## Cs2PuO2F4 in C2/m
GGA-PBEsol results
total magnetic moment per atom: 0.22 μB per atom

## LaMnIn5 in P4/mmm
WC results
total magnetic moment per atom: 0.38 μB per atom